A neutral rhodium-on-scandium antisite in CsCl-type RhSc (32-atom supercell) was studied in r2SCAN, where its mean outward displacement of first-shell atoms from the defect site equals 0.048 angstrom and its maximum host-atom displacement equals 0.136 angstrom.
Within r2SCAN, a neutral vanadium-on-tantalum antisite in VTaN [P4/nmm] (24-atom supercell) is found to have a mean outward displacement of first-shell atoms from the defect site of -0.015 angstrom and a maximum host-atom displacement of 0.030 angstrom.
A neutral gallium-on-arsenic antisite in Al₂GaAsSb₂ [Cm] (30-atom supercell) was studied in r2SCAN, where its mean outward displacement of first-shell atoms from the defect site equals -0.005 angstrom and its maximum host-atom displacement equals 0.092 angstrom.
A neutral missing tin atom (site 1 of 3) in ordered Sn₀.₃₇₅Ge₀.₆₂₅ [P3m1] (32-atom supercell) was studied in PBE, where its mean outward displacement of first-shell atoms from the defect site equals -0.338 angstrom and its maximum host-atom displacement equals 0.515 angstrom.
A neutral missing silver atom in Ag₂Sr [Imma] (24-atom supercell) was studied in r2SCAN, where its mean outward displacement of first-shell atoms from the defect site equals 0.004 angstrom and its maximum host-atom displacement equals 0.138 angstrom.
Within r2SCAN, a neutral missing potassium atom (7-fold site) in K₂PO₃F [Pnma] (28-atom supercell) is found to have a mean outward displacement of first-shell atoms from the defect site of 0.089 angstrom and a maximum host-atom displacement of 0.328 angstrom.
Within PBE+D3(BJ), a neutral O vacancy (next to 4 Sn) in MgSn2O3 [P21/m] (24-atom cell) is found to have a mean outward displacement of first-shell atoms from the defect site of -0.075 angstrom and a maximum host-atom displacement of 0.293 angstrom.
A neutral missing zinc atom (site 3 of 3) in ordered Cd₀.₅Zn₀.₅O [Cm] (36-atom supercell) was studied in PBE, where its mean outward displacement of first-shell atoms from the defect site equals 0.457 angstrom and its maximum host-atom displacement equals 0.979 angstrom.
Within PBE, a neutral missing germanium atom in RuGe [Pm3̄m] (32-atom supercell) is found to have a mean outward displacement of first-shell atoms from the defect site of 0.061 angstrom and a maximum host-atom displacement of 0.121 angstrom.
A neutral cadmium-on-mercury antisite in ordered Cd₀.₅Hg₀.₅Se [P3m1] (36-atom supercell) was studied in PBE, where its mean outward displacement of first-shell atoms from the defect site equals -0.020 angstrom and its maximum host-atom displacement equals 0.022 angstrom.
Within r2SCAN, a neutral O vacancy (site 1 of 3) in B-Ta2O5 [C2/c] (28-atom cell) is found to have a mean outward displacement of first-shell atoms from the defect site of -0.152 angstrom and a maximum host-atom displacement of 0.213 angstrom.
A neutral missing osmium atom in orthorhombic OsB₂ [Pmmn] (24-atom supercell) was studied in PBEsol, where its mean outward displacement of first-shell atoms from the defect site equals -0.081 angstrom and its maximum host-atom displacement equals 0.135 angstrom.
A neutral tin-on-germanium antisite (site 2 of 3) in Sn₂Si₄C₃Ge₃ [P3m1] (36-atom supercell) was studied in PBEsol, where its mean outward displacement of first-shell atoms from the defect site equals 0.124 angstrom and its maximum host-atom displacement equals 0.149 angstrom.
Within r2SCAN, a neutral missing nitrogen atom (next to 4 Sc and 2 Y) in YSc₄N₅ [C2/m] (50-atom supercell) is found to have a mean outward displacement of first-shell atoms from the defect site of 0.082 angstrom and a maximum host-atom displacement of 0.112 angstrom.
Within PBE+D3(BJ), a neutral sulfur-on-molybdenum antisite (next to 6 S) in ordered MoS₁.₅Se₀.₅ [P3m1] (24-atom supercell) is found to have a mean outward displacement of first-shell atoms from the defect site of 0.035 angstrom and a maximum host-atom displacement of 0.136 angstrom.
A neutral missing copper atom in chalcopyrite GaCuSe₂ [I4̄2d] (32-atom supercell) was studied in PBE, where its mean outward displacement of first-shell atoms from the defect site equals -0.104 angstrom and its maximum host-atom displacement equals 0.111 angstrom.
A neutral missing oxygen atom (site 1 of 3) in V₆O₇F₅ [Amm2] (36-atom supercell) was studied in PBEsol, where its mean outward displacement of first-shell atoms from the defect site equals -0.189 angstrom and its maximum host-atom displacement equals 0.292 angstrom.
A neutral As vacancy in GaAlNAs [P3m1] (36-atom cell) was studied in PBEsol, where its mean outward displacement of first-shell atoms from the defect site equals -0.195 angstrom and its maximum host-atom displacement equals 0.438 angstrom.
Within r2SCAN, a neutral missing yttrium atom in CaCu5-type Cu₅Y (36-atom supercell) is found to have a mean outward displacement of first-shell atoms from the defect site of -0.036 angstrom and a maximum host-atom displacement of 0.215 angstrom.
Within r2SCAN, a neutral missing tellurium atom (next to 3 Sb and 3 Te) in GeSb₂Te₄ [R3̄m] (28-atom supercell) is found to have a mean outward displacement of first-shell atoms from the defect site of -0.097 angstrom and a maximum host-atom displacement of 0.484 angstrom.
A neutral scandium-on-sodium antisite in ScNaNCl [R3m] (52-atom supercell) was studied in PBEsol, where its mean outward displacement of first-shell atoms from the defect site equals -0.147 angstrom and its maximum host-atom displacement equals 0.180 angstrom.
Within PBEsol, a neutral Sb-on-P antisite in In3P2Sb [I-4m2] (30-atom cell) is found to have a mean outward displacement of first-shell atoms from the defect site of 0.204 angstrom and a maximum host-atom displacement of 0.249 angstrom.
A neutral tin-on-silicon antisite in ordered Sn₀.₂₅Si₀.₇₅C [P4̄3m] (64-atom supercell) was studied in r2SCAN, where its mean outward displacement of first-shell atoms from the defect site equals 0.212 angstrom and its maximum host-atom displacement equals 0.212 angstrom.
A neutral silicon-on-palladium antisite in PdPtSi [I4̄m2] (24-atom supercell) was studied in r2SCAN, where its mean outward displacement of first-shell atoms from the defect site equals 0.016 angstrom and its maximum host-atom displacement equals 0.052 angstrom.